crystal, system, functional, remark, result
non-crystalline In–Ga–Zn oxide with [In]:[Ga]:[Zn] = 5:1:6, "O atom (bonded to 3 In and 1 Zn; 2.58 Å from the defect) at an O vacancy holding one H (charge -1; as H on metal; the missing O was bonded to 2 In and 1 Ga; nearest metals Ga at 1.6 Å, In at 1.7 Å, In at 2.4 Å, Zn at 3.3 Å and Zn at 3.7 Å)", LAK on r2SCAN geometries, "such values missed their lab check; a learned potential made the glass; it may ionize in a larger cell; metals trap two of the electrons, and in HSE06 such forms are almost never as stable as charge +1", quadrupole coupling C_Q of ¹⁷O 3.43 MHz
a-InGaO (In:Ga = 2:1), "O atom (bonded to 2 In and 1 Ga; 3.93 Å from the defect) at interstitial H (charge +1; as a hydroxyl; nearest metals In at 2.5 Å, In at 2.5 Å, In at 2.8 Å, In at 3.0 Å and In at 3.1 Å)", HSE06 on r2SCAN geometries, such values missed their lab check; a learned potential made the glass, quadrupole coupling C_Q of ¹⁷O 5.91 MHz
amorphous In₂O₃, "O atom (bonded to 4 In; 2.70 Å from the defect) at an O vacancy (charge 0; the missing O was bonded to 4 In; nearest metals In at 1.9 Å, In at 2.0 Å, In at 2.4 Å, In at 2.5 Å and In at 3.6 Å)", LAK on r2SCAN geometries, such values missed their lab check; a learned potential made the glass; it may ionize in a larger cell, quadrupole coupling C_Q of ¹⁷O -1.94 MHz
non-crystalline In–Ga–Zn oxide with [In]:[Ga]:[Zn] = 4:1:1, "O atom (bonded to 2 In and 2 Zn; 2.85 Å from the defect) at an O vacancy with one H 2.6 Å away (charge -1; as H on metal; the missing O was bonded to 3 In and 1 Zn; the metals nearest to the vacant site are Ga at 1.7 Å, In at 1.7 Å, In at 2.5 Å, In at 2.9 Å and Zn at 3.2 Å)", LAK on r2SCAN geometries, "such values missed their lab check; a learned potential made the glass; metals trap two of the electrons, and in HSE06 such forms are almost never as stable as charge +1", quadrupole coupling C_Q of ¹⁷O 1.79 MHz
non-crystalline In–Ga–Zn oxide with [In]:[Ga]:[Zn] = 3:1:1, "O atom (bonded to 2 In, 1 Ga and 1 Zn; 2.87 Å from the defect) at an O vacancy (charge 0; the missing O was bonded to 1 In and 2 Ga; nearest metals In at 1.5 Å, Ga at 1.6 Å, Ga at 2.4 Å, Zn at 2.7 Å and In at 3.4 Å)", HSE06 on r2SCAN geometries, such values missed their lab check; a learned potential made the glass, quadrupole coupling C_Q of ¹⁷O 3.40 MHz
a-GaZnO (Ga:Zn = 1:1), "O atom (bonded to 1 Ga and 2 Zn; 1.64 Å from the defect) at interstitial H (charge -1; as a hydroxyl; nearest metals Zn at 2.3 Å, Zn at 2.5 Å, Zn at 2.6 Å, Zn at 2.6 Å and Ga at 2.8 Å)", HSE06 on r2SCAN geometries, such values missed their lab check; a learned potential made the glass; metals trap two of the electrons, quadrupole coupling C_Q of ¹⁷O 3.57 MHz
non-crystalline In–Ga–Zn oxide with [In]:[Ga]:[Zn] = 2:1:1, "O atom (bonded to 2 In and 2 Zn; 2.61 Å from the defect) at an O vacancy with one H 2.1 Å away (charge -1; as H on metal; the missing O was bonded to 2 Ga and 1 Zn; the metals nearest to the vacant site are Ga at 1.6 Å, Zn at 1.9 Å, Ga at 1.9 Å, Ga at 2.7 Å and Zn at 3.4 Å)", LAK on r2SCAN geometries, "such values missed their lab check; a learned potential made the glass; it may ionize in a larger cell; metals trap two of the electrons, and in HSE06 such forms are almost never as stable as charge +1", quadrupole coupling C_Q of ¹⁷O 1.70 MHz
a-InZnO (In:Zn = 1:1), "O atom (bonded to 2 In and 2 Zn; 3.79 Å from the defect) at an O vacancy with one H 3.4 Å away (charge -1; as H on metal; the missing O was bonded to 3 In and 1 Zn; the metals nearest to the vacant site are Zn at 1.6 Å, In at 1.9 Å, In at 1.9 Å, In at 2.8 Å and In at 3.4 Å)", r²SCAN, "such values missed their lab check; a learned potential made the glass; it may ionize in a larger cell; metals trap two of the electrons, and in HSE06 such forms are almost never as stable as charge +1", quadrupole coupling C_Q of ¹⁷O 4.71 MHz; field-gradient asymmetry η 0.41